Relaxed structures from a DFT study of these cases:
- solid Dy(C17H29)2(BH4) (C17H29 has SMILES CC(C)(C)c1cc(C(C)(C)C)[c-](C(C)(C)C)c1); molecular crystal
- gaseous Dy(C17H29)2(BH4) (C17H29 has SMILES CC(C)(C)c1cc(C(C)(C)C)[c-](C(C)(C)C)c1)

They can include metastable forms, forms that only their symmetry keeps from distorting, and reference structures, such as a clean host or a free molecule. Many lattices were held, and may come from another functional.

The crystal (Dy(C17H29)2(BH4)), relaxed in rev-vdW-DF2 with the lattice free:
{"group": "C2/c", "cell": {"a": 10.401, "b": 16.046, "c": 19.927, "beta": 103.63}, "sites": [["B", "4e", 0, 0.0083, 0.75], ["C", "8f", 0.021, 0.1951, 0.1241], ["C", "8f", 0.0424, 0.2638, 0.3528], ["C", "8f", 0.0704, 0.1284, 0.3847], ["C", "8f", 0.0788, 0.3594, 0.5484], ["C", "8f", 0.1087, 0.2139, 0.6848], ["C", "8f", 0.1184, 0.4269, 0.666], ["C", "8f", 0.1563, 0.1488, 0.0417], ["C", "8f", 0.1596, 0.1908, 0.1115], ["C", "8f", 0.1751, 0.2417, 0.35], ["C", "8f", 0.1792, 0.1468, 0.5852], ["C", "8f", 0.1829, 0.4013, 0.6069], ["C", "8f", 0.1934, 0.1551, 0.3716], ["C", "8f", 0.2002, 0.3814, 0.2943], ["C", "8f", 0.2185, 0.2785, 0.1112], ["C", "8f", 0.2196, 0.484, 0.5764], ["C", "8f", 0.2285, 0.1878, 0.657], ["C", "8f", 0.247, 0.138, 0.1688], ["Dy", "4e", 0, 0.1572, 0.25], ["H", "8f", 0.0013, 0.3262, 0.3437], ["H", "8f", 0.0016, 0.4041, 0.9718], ["H", "8f", 0.0294, 0.4649, 0.6447], ["H", "8f", 0.0336, 0.3039, 0.5655], ["H", "8f", 0.0413, 0.0491, 0.8018], ["H", "8f", 0.0463, 0.2602, 0.6521], ["H", "8f", 0.047, 0.1589, 0.6875], ["H", "8f", 0.0509, 0.0659, 0.401], ["H", "8f", 0.0877, 0.3738, 0.6931], ["H", "8f", 0.092, 0.0377, 0.2411], ["H", "8f", 0.0973, 0.1855, 0.9987], ["H", "8f", 0.1055, 0.0979, 0.5875], ["H", "8f", 0.1133, 0.0857, 0.0391], ["H", "8f", 0.1227, 0.3404, 0.5056], ["H", "8f", 0.1231, 0.413, 0.3146], ["H", "8f", 0.1297, 0.4773, 0.0616], ["H", "8f", 0.1338, 0.1919, 0.545], ["H", "8f", 0.139, 0.2394, 0.7374], ["H", "8f", 0.1478, 0.3596, 0.8331], ["H", "8f", 0.1535, 0.3568, 0.2428], ["H", "8f", 0.1551, 0.3177, 0.0714], ["H", "8f", 0.183, 0.2251, 0.9001], ["H", "8f", 0.1868, 0.4656, 0.7041], ["H", "8f", 0.2064, 0.0196, 0.8859], ["H", "8f", 0.2159, 0.0722, 0.165], ["H", "8f", 0.227, 0.0712, 0.7119], ["H", "8f", 0.2304, 0.3103, 0.1613], ["H", "8f", 0.2374, 0.3826, 0.4311], ["H", "8f", 0.2424, 0.3569, 0.9659], ["H", "8f", 0.2429, 0.0262, 0.4703], ["H", "8f", 0.2435, 0.1613, 0.2207]]}

A free molecule (1 B, 34 C, 1 Dy and 62 H atoms), relaxed in rev-vdW-DF2:
98
pbc="F F F"
H 0.528 -3.096 -2.156
H 0.1 -2.702 -3.84
H -0.636 -4.112 -3.033
H -2.919 -3.313 -3.589
H -3.471 -1.685 -3.123
H -2.254 -1.873 -4.41
H -2.881 -2.194 -0.722
H -1.211 -2.648 -0.271
H -2.24 -3.814 -1.112
H 2.852 2.416 0.735
H 3.61 1.956 2.28
H 3.045 3.627 2.021
H 1.697 3.559 4.103
H 0.482 2.286 4.38
H 2.216 1.881 4.427
H -0.629 2.9 2.197
H 0.284 2.834 0.661
H 0.588 4.147 1.806
H 1.564 0.992 -4.508
H 2.471 2.53 -4.446
H 0.69 2.539 -4.528
H 3.673 1.829 -2.368
H 2.892 0.251 -2.557
H 2.793 1.106 -0.999
H 0.841 4.078 -2.392
H 2.593 3.845 -2.354
H 1.623 3.446 -0.923
H -3.742 2.194 -1.114
H -3.793 2.06 -2.898
H -3.952 3.648 -2.118
H -2.147 4.866 -1.202
H -0.541 4.169 -0.92
H -1.953 3.545 -0.03
H -1.858 2.83 -4.306
H -0.613 3.899 -3.618
H -2.307 4.422 -3.638
H 3.792 -2.07 2.257
H 3.824 -3.796 1.8
H 2.732 -3.227 3.089
H 3.394 -3.25 -0.603
H 3.543 -1.546 -0.149
H 2.121 -2.094 -1.066
H 0.845 -4.417 1.684
H 2.023 -4.774 0.414
H 0.542 -3.882 0.013
H -2.362 -0.966 3.68
H -1.118 -1.072 4.963
H -2.284 -2.393 4.74
H -2.159 -4 3.012
H -1.09 -3.841 1.606
H -2.407 -2.668 1.862
H 0.844 -2.626 4.732
H 0.816 -3.94 3.532
H -0.433 -3.87 4.79
H 1.182 -0.805 -2.437
H -2.974 0.271 -1.917
H 2.71 0.022 0.801
H -0.678 0.464 3.452
H -3.172 0.679 2.439
H -3.949 0.754 0.554
H -2.102 1.456 0.924
H -2.472 -0.536 0.999
C -0.298 -3.074 -2.883
C -2.596 -2.27 -3.442
C -1.986 -2.742 -1.056
C 2.816 2.568 1.824
C 1.459 2.499 3.92
C 0.358 3.069 1.74
C 1.557 2.016 -4.103
C 2.784 1.24 -2.09
C 1.633 3.418 -2.023
C -3.441 2.674 -2.055
C -1.605 3.926 -1.002
C -1.646 3.551 -3.5
C 3.169 -2.967 2.116
C 2.824 -2.369 -0.268
C 1.318 -4.011 0.783
C -1.677 -1.645 4.207
C -1.638 -3.274 2.365
C 0.185 -3.257 4.114
C -1.466 -2.205 -2.398
C 1.443 2.209 2.408
C 1.513 1.982 -2.556
C -1.916 2.912 -2.119
C 2.083 -2.705 1.044
C -0.731 -2.38 3.232
C 0.281 -0.23 -2.245
C -1.895 0.342 -2.021
C 1.808 -0.19 1.367
C 0.064 0.026 2.79
C -1.028 -0.76 -2.215
C 1.12 0.742 2.177
C 0.244 1.205 -2.143
C -1.158 1.569 -2.015
C 1.239 -1.504 1.519
C 0.129 -1.362 2.448
B -2.968 0.597 1.248
Dy -0.546 0.11 0.229
